Calculated properties

hydroxylated (001) surface of anatase TiO2 with 4.7 terminal OH groups per nm², surface Ti atom (bonded to 6 O; 1.5 Å below the adsorbate-free surface's top heavy atom) beside intact adsorbed MoO2Cl2, at a coverage of 0.78/nm²; r²SCAN ΔSCF on r²SCAN+rVV10 geometries (remark: its lab check passed, but had no case like this; the real surface's full reconstruction is left out; less sure for a transition metal in a compound); core-level Ti 2p3/2 binding-energy shift (relative to the substrate's own line) -0.14 eV; initial-state part of the Ti 2p3/2 shift (relative to the substrate's own line) -0.41 eV; final-state (screening) part of the Ti 2p3/2 shift (relative to the substrate's own line) 0.27 eV
clean (110) face of GaAs, neutral Se atom on As's site, 1.35 nm² slab cell; r²SCAN+rVV10; Bader charge of the Se atom (in the top atomic layer) -0.77 e; Bader charge of the Se atom (in the second atomic layer) -0.81 e; Bader charge of the Se atom (in the third atomic layer) -0.82 e; Bader charge of the Se atom (in the fourth atomic layer) -0.81 e; Bader charge of the Se atom (in the sixth atomic layer) -0.81 e
GaAlSb2 (P-4m2), Rh on Al's site, an ordered alloy, in the growth that favours it most, with chemical potentials relative to the elements of -1.83 eV for Rh and -0.48 eV for Al; r²SCAN+rVV10 with HSE06 band edges (remark: the defect may not keep this charge in a larger cell; not checked against measurements); formation energy with Fermi level at valence band top (charge +2) 3.05 eV; formation energy with Fermi level at valence band top (charge -3) 6.46 eV
gaseous InMeCl, name: chloro(methyl)indium; binary-encounter-Bethe (BEB) theory on G0W0 levels//ωB97X-D3(BJ) (remark: not checked against measurements); electron energy at the peak of the ionization cross section 69 eV
F-43m InSb containing 4.5×10²⁰ cm⁻³ of Si_Sb defects (3.12% of Sb sites), regular array of uncharged dopant atoms, r2SCAN+rVV10-optimized cell of the undoped host, spin-orbit effects omitted; HSE06 on r²SCAN geometries (remark: this method missed its lab check); rise of the absorption edge (undoped host with as many holes in rigid bands) 0.402 eV; optical effective mass (undoped host with as many holes in rigid bands) 0.370 m_e; unscreened plasma energy (undoped host with as many holes in rigid bands) 1.30 eV
Al(CH2CHCH2)Cl2(ads) → AlCl2(ads) + CH2CHCH2(ads) on NiAl(100) with Al termination; r²SCAN+rVV10//rev-vdW-DF2 (remark: the same calculation in rev-vdW-DF2 missed its lab check); activation barrier from the adsorbed reactant 0.27 eV; energy of the transition state relative to the gas-phase reactant -3.33 eV
W substituting for Al at the Σ5 (310)[001] symmetric tilt grain boundary in θ-CuAl2, areal solute density 1.1 atoms/nm²; RPBE (remark: not checked against measurements; may include another fault beside the boundary); segregation energy from the same sort of site in bulk CuAl2 (negative if bound) (most stable site) -0.50 eV
non-crystalline InGaZnO4 formed by cooling at 3 kelvin per picosecond, O atom (bonded to 2 Ga and 1 Zn; 2.89 Å from the defect) at an O vacancy (charge +2; the missing O was bonded to 1 In and 1 Ga; nearest metals In at 2.3 Å, Zn at 2.9 Å, Ga at 3.1 Å, In at 3.2 Å and In at 3.3 Å); r2SCAN (remark: not checked against measurements; a learned potential made the glass; includes a lasting rearrangement of the glass; without the cell's charged background, about 0.2 eV higher per unit of positive charge; with the core hole its sign may differ); initial-state O 1s binding-energy shift (relative to its element's mean in the defect-free film) 0.65 eV; initial-state O 1s binding-energy shift (relative to the same atom without the defect) 0.32 eV
gas-phase silylation Sc(Me-amd)Cp2 + SiH4 → Sc(SiH3)Cp2 + HMe-amd, HMe-amd: N,N'-dimethylacetamidine, Me-amd: N,N'-dimethylacetamidinate; ωB97M-V//ωB97X-D3(BJ) (remark: not checked against measurements); reaction enthalpy at 298 K 180.5 kJ/mol; Gibbs energy of reaction at 100 °C and 1 bar 162.3 kJ/mol; Gibbs energy of reaction at 200 °C and 1 bar 156.7 kJ/mol; Gibbs energy of reaction at 300 °C and 1 bar 151.1 kJ/mol; Gibbs energy of reaction at 400 °C and 1 bar 145.3 kJ/mol
gaseous BCl(NMe3), name: chloro(trimethylamine)boron; G0W0@ωB97X-D3(BJ)//ωB97X-D3(BJ); binding energy of occupied level 1 (counted from the highest, with levels of like energy grouped) 6.8 eV; binding energy of occupied level 2 (counted from the highest, with levels of like energy grouped) 11.2 eV; binding energy of occupied level 3 (counted from the highest, with levels of like energy grouped) 11.5 eV; binding energy of occupied level 4 (counted from the highest, with levels of like energy grouped) 12.4 eV; binding energy of occupied level 5 (counted from the highest, with levels of like energy grouped) 14.1 eV; binding energy of occupied level 6 (counted from the highest, with levels of like energy grouped) 14.4 eV
α-quartz SiO2 (P3221), C on O's site next to interstitial K, net spin 2 μB at charge +1 and 1 μB at charge 0, in a metastable form at charge 0; DD-r²SCAN (remark: such barriers missed their lab check, and real ones can be far lower); Marcus capture barrier (electron capture at charge +1) 2.14 eV
pristine monoclinic HfO2(-111), C atom (bonded to 3 H and N; C-N 1.46 Å) of intact adsorbed Hf(NMe2)4, at a coverage of 0.76/nm²; HSE06 ΔSCF on r²SCAN+rVV10 geometries (remark: not checked against measurements); core-level C 1s binding-energy shift (relative to C bonded to 3 H and N in gaseous Hf(NMe2)4, a mean over 8 such atoms) -0.05 eV